DFT results

Ba3SrMo4O16 [P1] was studied in strained cells' levels (r²SCAN, without spin-orbit coupling), where its electrons' deformation potential equals 0.8 eV. Within strained cells' levels (r²SCAN, without spin-orbit coupling), Bi2OS2 [C2/m] is found to have an electrons' deformation potential of 2.9 eV. Cu2MgSiTe4 [I-42m] was studied in strained cells' levels (r²SCAN, without spin-orbit coupling), where its electrons' deformation potential equals 3.3 eV. Within strained cells' levels (r²SCAN, without spin-orbit coupling), Cd2ZnSe2S [Cmc21] is found to have an electrons' deformation potential of 4.9 eV. Mg4NaP3 [R-3m] was studied in strained cells' levels (r²SCAN, without spin-orbit coupling), where its electrons' deformation potential equals 3.5 eV. Ga3CuAs2Te2 [P-4m2] was studied in strained cells' levels (r²SCAN, without spin-orbit coupling), where its electrons' deformation potential equals 7.3 eV. Within strained cells' levels (r²SCAN, without spin-orbit coupling), InSbS3 [P2_1/m] is found to have an electrons' deformation potential of 2.9 eV. Within strained cells' levels (r²SCAN, without spin-orbit coupling), BaU2O7 [I41/amd] is found to have an electrons' deformation potential of 0.4 eV. Within strained cells' levels (r²SCAN, without spin-orbit coupling), Ge3As2P [C2/m] is found to have an electrons' deformation potential of 2.9 eV. Bi4In2S9 [P-3c1] was studied in strained cells' levels (r²SCAN, without spin-orbit coupling), where its electrons' deformation potential equals 3.1 eV. Within strained cells' levels (r²SCAN, without spin-orbit coupling), Ga2Ag2Te3S [C2] is found to have an electrons' deformation potential of 6.2 eV. Within strained cells' levels (r²SCAN, without spin-orbit coupling), chalcopyrite InLiTe2 [I-42d] is found to have an electrons' deformation potential of 2.7 eV.